Calculated properties

compound, case, theory, remark, result
CH2C* → CHC* + H* on Rh(211), -, harmonic transition-state theory on rev-vdW-DF2, this method missed its lab check on barriers, "log10 of the forward rate constant in s⁻¹ (200 °C) 10.9; log10 of the forward rate constant in s⁻¹ (300 °C) 11.2; log10 of the forward rate constant in s⁻¹ (400 °C) 11.5; log10 of the backward rate constant in s⁻¹ (300 °C, per site at unit coverages) 6.0"
the reaction HCOOH* → CHOH* + O* on Mo(110) precovered with 6.2 O per nm², 1.12 nm² cell, harmonic transition-state theory on optB88-vdW//rev-vdW-DF2, "the same calculation in rev-vdW-DF2 missed its lab check on clean surfaces' barriers; the layer rearranges into a higher form than its reference, and a lower one may exist; the barrier may be too high, as the path starts above the reactants' lowest state", log10 of the forward rate constant in s⁻¹ (200 °C) 9.7; log10 of the forward rate constant in s⁻¹ (300 °C) 10.3; log10 of the forward rate constant in s⁻¹ (400 °C) 10.8
the reaction Ni(CH3CH(CH2)NCHCHNCH(CH3)CH3)(iPr-dad)* → Ni(iPr-dad)* + CH3CH(CH2)NCHCHNCH(CH3)CH3* on Ni-terminated δ-Ni2Si(100) (axes b < a < c), "iPr-dad: 1,4-diisopropyl-1,4-diazabutadiene", harmonic transition-state theory on r2SCAN+rVV10//rev-vdW-DF2, "the same calculation in rev-vdW-DF2 missed its lab check on barriers; the barrier may be too low, as DFT didn't follow the whole path", "log10 of the forward rate constant in s⁻¹ (200 °C) 9.0; log10 of the forward rate constant in s⁻¹ (300 °C) 9.8; log10 of the forward rate constant in s⁻¹ (400 °C) 10.4; log10 of the backward rate constant in s⁻¹ (300 °C, per site at unit coverages) 1.6"
breakdown of Co(CH2CHCH)(CO)3 already adsorbed on Al/Co-terminated CoAl(110) into Co(CO)3* and CH2CHCH*, -, harmonic transition-state theory on rev-vdW-DF2, this method missed its lab check on barriers; the program warned about an electronic state, "log10 of the forward rate constant in s⁻¹ (200 °C) 12.2; log10 of the forward rate constant in s⁻¹ (300 °C) 12.3; log10 of the forward rate constant in s⁻¹ (400 °C) 12.3; log10 of the backward rate constant in s⁻¹ (300 °C, per site at unit coverages) 11.8"
elementary step cyclo[C(CF3)CHC(CF3)OSiHO]* → cyclo[C(CF3)CHC(CF3)OSiO]* + H* on the Ir(211) surface, -, harmonic transition-state theory on r2SCAN+rVV10//rev-vdW-DF2, the same calculation in rev-vdW-DF2 missed its lab check on barriers; the saddle is mainly another motion than the bond's breaking, "log10 of the forward rate constant in s⁻¹ (200 °C) 9.9; log10 of the forward rate constant in s⁻¹ (300 °C) 10.4; log10 of the forward rate constant in s⁻¹ (400 °C) 10.8; log10 of the backward rate constant in s⁻¹ (300 °C, per site at unit coverages) 2.1"
rearrangement of adsorbed Ta(NH)I2 to adsorbed Ta(HI)NI on the N-terminated (10-11) surface of ε-TaN, -, harmonic transition-state theory on rev-vdW-DF2, this method missed its lab check on barriers, log10 of the forward rate constant in s⁻¹ (200 °C) -12.5; log10 of the forward rate constant in s⁻¹ (300 °C) -8.0; log10 of the forward rate constant in s⁻¹ (400 °C) -4.8; log10 of the backward rate constant in s⁻¹ (300 °C) 7.8
RuCl2(CO)* → RuCl2* + CO* on Ru(0001), -, harmonic transition-state theory on r2SCAN+rVV10//rev-vdW-DF2, the same calculation in rev-vdW-DF2 missed its lab check on barriers, "log10 of the forward rate constant in s⁻¹ (200 °C) 11.4; log10 of the forward rate constant in s⁻¹ (300 °C) 11.7; log10 of the forward rate constant in s⁻¹ (400 °C) 11.9; log10 of the backward rate constant in s⁻¹ (300 °C, per site at unit coverages) 7.6"
reaction AlCpI2* → AlI2* + (Cp)* on Al/Sc-terminated Al3Sc(111), -, harmonic transition-state theory on RPBE//rev-vdW-DF2, -, "log10 of the forward rate constant in s⁻¹ (200 °C) 11.0; log10 of the forward rate constant in s⁻¹ (300 °C) 11.3; log10 of the forward rate constant in s⁻¹ (400 °C) 11.5; log10 of the backward rate constant in s⁻¹ (300 °C, per site at unit coverages) 7.5; log10 of the reaction probability per collision from the gas (300 °C) 0.0"
reaction Nb(N(CH3)2)* + H* → Nb* + HN(CH3)2* on Si-terminated NbSi2(10-12), -, harmonic transition-state theory on RPBE//rev-vdW-DF2, -, "log10 of the forward rate constant in s⁻¹ (200 °C, per site at unit coverages) -8.1; log10 of the forward rate constant in s⁻¹ (300 °C, per site at unit coverages) -4.5; log10 of the forward rate constant in s⁻¹ (400 °C, per site at unit coverages) -1.9"
BBB* → B2* + B* on the Si-terminated C54-TiSi2(111) surface, -, harmonic transition-state theory on optB88-vdW//rev-vdW-DF2, "the same calculation in rev-vdW-DF2 missed its lab check on barriers; the surface itself rearranges; only an estimate, as no saddle converged", "log10 of the forward rate constant in s⁻¹ (200 °C) 6.8; log10 of the forward rate constant in s⁻¹ (300 °C) 7.9; log10 of the forward rate constant in s⁻¹ (400 °C) 8.6; log10 of the backward rate constant in s⁻¹ (300 °C, per site at unit coverages) 5.6"
the reaction Ti(CH3)2Cp2* → Ti(cyclo[CCHCHCHCH])(CH3)2(Cp)* + H* on Al-terminated Al3Ti(110), -, harmonic transition-state theory on optB88-vdW//rev-vdW-DF2, the same calculation in rev-vdW-DF2 missed its lab check on barriers; it probably has a faster way to split, "log10 of the forward rate constant in s⁻¹ (200 °C) 1.1; log10 of the forward rate constant in s⁻¹ (300 °C) 3.1; log10 of the forward rate constant in s⁻¹ (400 °C) 4.5; log10 of the backward rate constant in s⁻¹ (300 °C, per site at unit coverages) 2.6; log10 of the reaction probability per collision from the gas (300 °C) -8.1"
SiBr3I(a) → SiBr2I(a) + Br(a) on the Si-terminated (110) face of Mo3Si, -, harmonic transition-state theory on optB88-vdW//rev-vdW-DF2, the same calculation in rev-vdW-DF2 missed its lab check on barriers; DFT didn't follow the whole path, "log10 of the forward rate constant in s⁻¹ (200 °C) 12.2; log10 of the forward rate constant in s⁻¹ (300 °C) 12.3; log10 of the forward rate constant in s⁻¹ (400 °C) 12.3; log10 of the backward rate constant in s⁻¹ (300 °C, per site at unit coverages) -1.9; log10 of the reaction probability per collision from the gas (300 °C) 0.0"
decomposition of MoNF* to MoF* + N* on the Mo/N-terminated (001) surface of β-Mo2N, -, harmonic transition-state theory on rev-vdW-DF2, this method missed its lab check on barriers; the surface itself rearranges, "log10 of the forward rate constant in s⁻¹ (200 °C) 2.8; log10 of the forward rate constant in s⁻¹ (300 °C) 4.7; log10 of the forward rate constant in s⁻¹ (400 °C) 5.9; log10 of the backward rate constant in s⁻¹ (300 °C, per site at unit coverages) 5.9"
the reaction CCCCC* → CCC* + C2* on Al-terminated Al3Ta(110), -, harmonic transition-state theory on r2SCAN+rVV10//rev-vdW-DF2, the same calculation in rev-vdW-DF2 missed its lab check on barriers, "log10 of the forward rate constant in s⁻¹ (200 °C) 3.0; log10 of the forward rate constant in s⁻¹ (300 °C) 4.7; log10 of the forward rate constant in s⁻¹ (400 °C) 6.0; log10 of the backward rate constant in s⁻¹ (300 °C, per site at unit coverages) -4.8"
dissociation of adsorbed SiH2F into adsorbed SiHF and H on the Si/Ti-terminated Ti5Si3(0001) surface, -, harmonic transition-state theory on RPBE//rev-vdW-DF2, the program warned about an electronic state, log10 of the forward rate constant in s⁻¹ (200 °C) 5.4; log10 of the forward rate constant in s⁻¹ (300 °C) 6.7; log10 of the forward rate constant in s⁻¹ (400 °C) 7.7
Al(N(CH3)2)2(acac)* dissociation into Al(N(CH3)2)2* and acac* on Al/Ir-terminated IrAl(110), acac: acetylacetonate, harmonic transition-state theory on optB88-vdW//rev-vdW-DF2, "the same calculation in rev-vdW-DF2 missed its lab check on barriers; the saddle has no imaginary mode on a rigid slab; the barrier may be too low, as DFT didn't follow the whole path", "log10 of the forward rate constant in s⁻¹ (200 °C) 5.7; log10 of the forward rate constant in s⁻¹ (300 °C) 7.4; log10 of the forward rate constant in s⁻¹ (400 °C) 8.6; log10 of the backward rate constant in s⁻¹ (300 °C, per site at unit coverages) 8.2; log10 of the reaction probability per collision from the gas (300 °C) 0.0"